Computed values

Compound & Space group & Case & Method & Remark & Result \\
\hline
amorphous InGaZnO4 & - & O atom (bonded to 1 In, 1 Ga and 2 Zn; to 1 In and 2 Zn without the defect; 3.06 Å from the defect) at interstitial H (charge -1; as H on metal; nearest metals Zn at 1.7 Å, In at 1.8 Å, Zn at 2.8 Å, In at 2.8 Å and Ga at 2.9 Å) & r²SCAN & such values missed their lab check; a learned potential made the glass; usually not the lowest form at this charge; the sign means little, as η is near 1 & C_Q(¹⁷O) 2.60 MHz; EFG tensor asymmetry 0.97 \\
α-Ga2O3 & R-3c & Sn on Ga's site, charge +1, no free-carrier scattering, 1e20 defects/cm³ & r2SCAN + T-matrix and Boltzmann transport & this method missed its lab check on dopants that give free carriers; the defect's scattering is probably a little low & average rate of phonon scattering by defects at 1.5 THz from bond-stiffness changes alone 0.14 ns⁻¹; average rate of phonon scattering by defects at 2 THz from bond-stiffness changes alone 0.53 ns⁻¹; average rate of phonon scattering by defects at 3 THz from bond-stiffness changes alone 4.0 ns⁻¹; average rate of phonon scattering by defects at 4 THz from bond-stiffness changes alone 16 ns⁻¹; average rate of phonon scattering by defects at 6 THz from bond-stiffness changes alone 13 ns⁻¹; average rate of phonon scattering by defects at 8 THz from bond-stiffness changes alone 43 ns⁻¹ \\
Si-H/NH-terminated β-Si$_{3}$N$_{4}$(0001) (6.0 and 6.0 nm⁻², respectively) & - & reaction aniline → NHPh* + H* (by N-H scission, opening one of the surface's Si-N bonds), 1.50 nm² cell & r2SCAN+rVV10 & this method missed its lab check on barriers & activation barrier relative to the adsorbed state 1.99 eV; E$_{TS}$ − E(separated reactants) 1.36 eV \\
clean ($\bar{1}$11) surface of monoclinic HfO$_{2}$ & - & ordered monolayer of the thiol C11H24S (R-SH → RS* + H*, R = undecyl, H* on a surface anion), 2.29 molecules per nm², 1 per cell & rev-vdW-DF2 & this kind of calculation missed its lab check; such tilts were far too large & angle between the chain axis and the surface normal 67 deg \\
gaseous Zr(NMe2)2 & - & - & PBE0-D3(BJ) & a ground state's spin is unsure & electric dipole moment 0.84 D; energy of the highest occupied molecular orbital -4.07 eV; theoretical energy difference between the LUMO and the HOMO 3.02 eV; zero-point vibrational energy (ZPVE) 425.0 kJ/mol; standard molar entropy S°_m(298 K) 422 J/(mol K); harmonic vibrational frequency of the most intense IR band 2978 1/cm \\
H⁺ ejection from gaseous CHF=CF under electron impact (products: C$_{2}$F$_{2}$ + H⁺ + 2 e⁻) & - & parent molecule: 1,2-difluorovinyl radical & CCSD(T)//ωB97X-D3(BJ) & not checked against measurements & thermochemical onset at 0 K 16.29 eV \\
amorphous In-Ga-Zn oxide (In:Ga:Zn = 1:3:2) & - & O atom (bonded to 2 Ga and 1 Zn; 3.84 Å from the defect) at an O vacancy holding two H (charge +2; as one H on metal and a hydroxyl; the missing O was bonded to 1 In, 1 Ga and 2 Zn; nearest metals Ga at 1.7 Å, Zn at 2.1 Å, Zn at 2.3 Å, In at 2.8 Å and Ga at 3.5 Å) & r²SCAN & such values missed their lab check; a learned potential made the glass & C_Q(¹⁷O) 5.43 MHz; EFG tensor asymmetry 0.46 \\
V_Ni in a-Ni$_{55}$W$_{45}$ & - & mean over sites & RPBE on r2SCAN geometries & not checked against measurements; a learned potential made the glass; sites were chosen for an easy hop of the host's atom & vacancy-mediated migration barrier of an adjacent Ni atom into the empty site 0.72 eV \\
La$_{4}$C$_{2}$Cl$_{5}$ & Immm & r2SCAN structure, axes a < b < c & HSE06 & without dispersion, so weakly bound layers or chains may lie too far apart & mean Fermi velocity v$_{F}$ 5.29 ×10⁵ m/s \\
the reaction SiHCl3* → SiCl3* + H* on Si-terminated MnP-type RhSi(011) (axes b < a < c) & - & - & RPBE//rev-vdW-DF2 & not checked against measurements & reaction energy relative to isolated adsorbed species, without coadsorbate interactions -0.59 eV \\
amorphous SiO$_{2}$ with 4.1 OH per 100 Å² of surface & - & reaction [CH3O3S]* + Ru(tmm)(CO)3 → [CH3O3S]Ru(tmm)(CO)2* + CO (Ru(tmm)(CO)3 = tricarbonyl(trimethylenemethane)ruthenium) at a full inhibitor layer of methanesulfonic acid (bound by MeSO3H + OH* → CH3SO3* + H2O; 3.4 per nm²), 1.45 nm² cell & optB88-vdW//r2SCAN+rVV10 & not checked against measurements; one patch of a glass that a learned potential made; the slab has a lower form & ΔE$_{rxn}$ (separated reactants → adsorbed products) 1.09 eV; reaction energy to the fully separated products, referenced to the separated reactants 1.32 eV \\
amorphous In-Ga-Zn oxide (In:Ga:Zn = 4:2:3) & - & In atom (bonded to 5 O at 2.07 to 2.29 Å), defect-free, quenched sample 4 & LAK on r2SCAN geometries & such values missed their lab check, which had only other elements; a learned potential made the glass & QCC C_Q for In-115 322 MHz \\
gas-phase dissociative ionization e⁻ + c-C4H2F6 → C4HF6⁺ (SMILES FC1(F)[CH]C(F)(F)C1(F)F) (rearranged) + H + 2 e⁻ & - & parent molecule: 1,1,2,2,3,3-hexafluorocyclobutane & ωB97M-V//ωB97X-D3(BJ) & - & thermochemical onset at 0 K 12.82 eV \\
O-vacancy defect in a-In-Ga-Zn-O of metal composition In:Ga:Zn = 4:1:1 (atomic) & - & mean over sites, Fermi level at the conduction band minimum, against ½O2 & HISS & a learned potential made the glass; not checked against measurements & energy required to form the defect in charge state +2 3.69 eV \\
surface reaction RhO(CH$_{2}$CHCHCH$_{2}$)_ads → RhO_ads + CH$_{2}$CHCHCH$_{2}$_ads over Rh(111) & - & - & harmonic transition-state theory on rev-vdW-DF2 & this method missed its lab check on barriers; close to its periodic image, so may depend on the cell's size & log10 of the forward rate constant in s⁻¹ at 200 °C 7.0; log10 of the forward rate constant in s⁻¹ at 300 °C 8.0; log10 of the forward rate constant in s⁻¹ at 400 °C 8.6; log10 of the reverse rate coefficient in s⁻¹ per surface site at 300 °C, for unit coverages of the reacting species 10.2 \\
interstitial hydrogen near the interface between amorphous SiO$_{2}$ and the underlying amorphous InGaZnO$_{4}$ & - & 4.0 Å into the amorphous InGaZnO4 from interface 2, bonded to 1 O at charge +1, bonded to 1 Ga at charge -1 & HISS & one site in one model; one charge is only metastable; the glass itself may hold the carrier; its depth differs with its charge; the same calculation in HSE06 missed its lab check & +1/-1 CTL referenced to the VBM of amorphous InGaZnO$_{4}$ 4.33 eV \\